Simulation summary

rev-vdW-DF2 gives I substituting for one Ir atom in the outermost plane of stepped Ir(211) (I relaxes off the site) (remark: metastable, as the impurity lies lower away from the site) a height h of I above the top atoms of the bare surface of 1.03 Å, an I off-centering distance of 1.69 Å, a nearest I–Ir separation of 2.67 Å, a Bader net atomic charge Q(I) of 0.04 e and a Δr_max (host atoms) of 0.07 Å.
rev-vdW-DF2 predicts that one iodine atom incorporated in delta-phase Ni2Si at the silicon lattice site 0.6 Å below the (100) surface terminated by nickel (axes b < a < c, I relaxes off the site) has a height h of I above the top atoms of the bare surface of 1.01 Å, an I off-centering distance of 1.62 Å, a nearest I–Ni separation of 2.52 Å, a Bader net atomic charge Q(I) of -0.15 e and a Δr_max (host atoms) of 0.17 Å.
rev-vdW-DF2 predicts that I_Al in Al3Sc(111) (Al/Sc-terminated, site depth 2.5 Å) (remark: metastable, as the impurity lies over 1 eV lower away from the site) has a height h of I above the top atoms of the bare surface of -2.36 Å, an I off-centering distance of 0.16 Å, a nearest I–Sc separation of 2.80 Å, a nearest I–Al separation of 2.99 Å, a Bader net atomic charge Q(I) of -1.01 e and a Δr_max (host atoms) of 0.39 Å.
rev-vdW-DF2 predicts that I substituting for one Co atom at a depth of 3.8 Å in Si-terminated CoSi2(111) has a height h of I above the top atoms of the bare surface of -3.45 Å, an I off-centering distance of 0.33 Å, a nearest I–Si separation of 2.70 Å, a Bader net atomic charge Q(I) of -0.53 e and a Δr_max (host atoms) of 1.01 Å.
rev-vdW-DF2 gives I substituting for one Si atom at a depth of 3.1 Å in Si-terminated PtSi(011) (axes b < a < c) a height h of I above the top atoms of the bare surface of -2.80 Å, an I off-centering distance of 0.30 Å, a nearest I–Pt separation of 2.70 Å, a nearest I–Si separation of 3.11 Å, a Bader net atomic charge Q(I) of 0.30 e and a Δr_max (host atoms) of 0.68 Å.
rev-vdW-DF2 gives I in place of one Si atom 1.5 Å below the Si-terminated IrSi(011) surface (axes b < a < c) (remark: a whole plane shifted sideways, so it may depend on the slab's size; metastable, as the impurity lies over 1 eV lower away from the site) a height h of I above the top atoms of the bare surface of -1.47 Å, an I off-centering distance of 0.32 Å, a nearest I–Ir separation of 2.58 Å, a nearest I–Si separation of 2.89 Å, a Bader net atomic charge Q(I) of 0.34 e and a Δr_max (host atoms) of 0.51 Å.
rev-vdW-DF2 gives a single I-for-Ti substitution 4.2 Å under the Al-terminated (110) face of γ-phase TiAl (indices of the four-atom cell) a height h of I above the top atoms of the bare surface of -4.12 Å, an I off-centering distance of 0.04 Å, a nearest I–Ti separation of 2.69 Å, a nearest I–Al separation of 2.96 Å, a Bader net atomic charge Q(I) of -1.13 e and a Δr_max (host atoms) of 0.19 Å.
rev-vdW-DF2 predicts that I in place of one Pd atom 3.9 Å below the Pd(100) surface has a height h of I above the top atoms of the bare surface of -3.77 Å, an I off-centering distance of 0.11 Å, a nearest I–Pd separation of 2.80 Å, a Bader net atomic charge Q(I) of 0.39 e and a Δr_max (host atoms) of 0.13 Å.